With DFT (r2SCAN), we obtain for Ta4NbWRe4 (I4/mmm) a D_calc of 17.74 g cm⁻³, an E_hull (compound itself excluded from the hull) of 15 meV/atom, an E_coh per atom of 8.04 eV/atom and a total DOS at the Fermi energy of 0.46 per eV per atom.

Calculations on BaPdO3 (P63/mmc) with hybrid DFT (HSE06) yield a calculated minimum vertical gap between the valence and conduction bands of 1.64 eV.

With DFT (r2SCAN), we obtain for GaF3 (Cmcm) a D_calc of 3.90 g cm⁻³, an E_hull (compound itself excluded from the hull) of 10 meV/atom and an E_coh per atom of 4.26 eV/atom. Experimentally, GaF3 (R-3c) has a cohesive energy of 4.35 eV per atom (heats of formation). Experimentally, GaF3 (trigonal, R-3c) has a density of 4.47 g/cm³ (heated in F2 at 630 C).

Calculations on Zr2Nb2C3As (P63/mmc) with DFT (r2SCAN) yield a D_calc of 7.28 g cm⁻³, an E_hull (compound itself excluded from the hull) of 49 meV/atom, an E_coh per atom of 7.11 eV/atom and a total DOS at the Fermi energy of 0.53 per eV per atom.

Calculations on the (0001) surface of Ti5Ta3Al2B4C4 (P63/mmc) with DFT (r2SCAN) yield a γ_surf of 2.48 J/m².

With HSE06 with spin-orbit coupling where it matters, over all directions, we obtain for CaNdAlO4 (I4mm) (remark: without spin-orbit coupling) a conduction-band effective mass of 0.56 mₑ.

With DFT (r2SCAN), we obtain for a neutral Si vacancy in VSiO3 (C2/c) a vacancy-induced Δμ_tot of 1.15 Bohr magnetons.

With DFT (r2SCAN), we obtain for Hf3TiTa4Si9P3S4 (P4mm) a magnetization M of 0.00 μB per atom.

Calculations on orthorhombic Na2CrO4 (100) (Cmcm) (no spin) with DFT (r2SCAN) yield a γ_surf of 0.39 J/m².

Calculations on the (111) surface of MnFe2Ni (P4/mmm) with RPBE (remark: on (111), next to Fe, Mn and Ni) yield a RPBE energy barrier for dissociative chemisorption of N2(g) of 1.04 eV, a DFT-RPBE N2 dissociation barrier relative to the adsorbed molecule of 1.17 eV, a RPBE transition-state energy for N2 dissociation of 1.04 eV and a RPBE dissociative adsorption energy of N2 (adjacent fragments) of -0.18 eV.

With DFT (r2SCAN), we obtain for TiCoGe (F-43m) (remark: the magnetic order is undecided) a magnetization M of 0.33 μB per atom.

Calculations on Cs3La2AuS4 (P21/m) with r2SCANh yield a magnetization M of 0.00 μB per atom.

With r2SCAN, for its lowest face, we obtain for ordered TiGe0.5Si1.5 (Pmma) a surface formation energy per unit area of 1.15 J/m² and a WF of 4.16 eV.

With G0W0 with spin-orbit coupling, we obtain for Ba6Pb2Ti3SnO18 (Cm) a calculated VBM–CBM gap of 2.05 eV.

Calculations on SrGe4O9 (P321) with DFT (r2SCAN) yield a heat of formation of -2.08 eV/atom.

Calculations on Rh7In3 (C2/m) with DFT (r2SCAN) yield a K0 of 200 GPa.